| Compound | Space group | Case | Theory | Result |
|---|---|---|---|---|
| NbCo3 | P4/mmm | Pt(Co) defect (site 1 of 2), under -2% of biaxial strain in the (001) plane, 4.17% Pt | DFT (PBE) | cell length a 3.557 Å; lattice parameter c 3.726 Å; average distance from the dopant site to its 12 nearest neighbors 2.602 Å; ΔV/V (per-atom volumes) 0.698 % |
| ordered Hf0.5Ti0.5O2 | P21212 | Ga(Ti) defect, 1 in 4 | r2SCAN meta-GGA | cell length a 4.697 Å; b 5.095 Å; lattice parameter c 5.632 Å; average distance from the dopant site to its 6 nearest neighbors 2.008 Å; ΔV/V (per-atom volumes) 0.380 % |
| Bi4Sb2Te9 | C2/m | - | PBE+D3(BJ) | cell length a 20.29 Å; b 4.347 Å; lattice parameter c 14.21 Å; ρ 7.486 g/cm3; mean nearest-neighbor separation 3.065 Å; β angle of the conventional unit cell 127.9 ° |
| TaSiC2 | P63mc | - | DFT (PBEsol) | cell length a 3.190 Å; lattice parameter c 11.05 Å |
| Cd2HgZn3Te6 | P3m1 | - | DFT (PBEsol) | cell length a 4.430 Å; lattice parameter c 21.99 Å |
| Ga2NP | R3m | S(N) defect, 1 in 7 | DFT (PBEsol) | cell length a 3.588 Å; lattice parameter c 17.51 Å; average distance from the dopant site to its 4 nearest neighbors 2.460 Å; ΔV/V (per-atom volumes) 4.663 % |
| YNbSi4 | C2 | Sc(Nb) defect, 1 in 5 | DFT (PBEsol) | cell length a 3.652 Å; b 15.29 Å; lattice parameter c 3.645 Å; average distance from the dopant site to its 10 nearest neighbors 2.748 Å; ΔV/V (per-atom volumes) 1.109 % |
| MgZnO2 | P3m1 | Ga substituting for Zn (site 1 of 2), 1 in 8 | DFT (PBEsol) | cell length a 3.267 Å; lattice parameter c 10.35 Å; average distance from the dopant site to its 4 nearest neighbors 1.897 Å; ΔV/V (per-atom volumes) 0.863 % |